ordered Cd0.6Zn0.4Se (R3m, rhombohedral), +1.5% equibiaxial strain in (11-20)
functional: r²SCAN
strain normal to the (11-20) plane: -1.356 %

Ti2WNbRu4 (Pmmm, orthorhombic)
functional: AM05
volume: 14.5 Å³ per atom

YZnSi (P-62m)
functional: PET-OMat-S (machine-learned potential)
formation energy: -0.56 eV per atom

Hg2SeTe (R-3m), at 1 GPa
functional: GGA-PBE
lattice constant a: 4.192 Å
lattice constant c: 20.69 Å
density: 9.616 g/cm³
mean distance to the nearest neighbour: 2.944 Å
shortest distance from Se to its first shell of neighbours: 2.915 Å
longest distance from Se to its first shell of neighbours: 2.915 Å